Computed values

Hf4CS in No. 187; r2SCAN; γ (most stable face and termination): 1.53 J/m^2; work function of the most stable termination of the lowest-energy surface: 5.05 eV
strontium yttrium sulfide SrYS2 in No. 166; r2SCAN; γ (most stable face and termination): 0.60 J/m^2; work function of the most stable termination of the lowest-energy surface: 1.80 eV
BaPd2Ga2 intermetallic in No. 139; r2SCAN; γ (most stable face and termination): 0.41 J/m^2; work function of the most stable termination of the lowest-energy surface: 2.02 eV
SrLu11Ir12 intermetallic in No. 123; r2SCAN; γ (most stable face and termination): 0.44 J/m^2; work function of the most stable termination of the lowest-energy surface: 3.29 eV
actinium gold silicide Ac3Au2Si2 in No. 71; r2SCAN; γ (most stable face and termination): 0.48 J/m^2; work function of the most stable termination of the lowest-energy surface: 2.28 eV
calcium gold phosphide CaAuP in No. 194; r2SCAN+rVV10; γ (most stable face and termination): 0.93 J/m^2
lanthanum iridium phosphide LaIr2P in No. 180; r2SCAN; γ (most stable face and termination): 1.46 J/m^2; work function of the most stable termination of the lowest-energy surface: 2.31 eV
barium gold silicide BaAuSi in No. 198; r2SCAN; γ (most stable face and termination): 0.68 J/m^2